tetragonal Be<sub>2</sub>TeSe (P-4m2)
functional: DFT (PBEsol)
highest zone-centre vibration of the computed cell: 591.1 cm⁻¹
energy of mixing from BeTe and BeSe in the F-43m structure: 36.45 meV/atom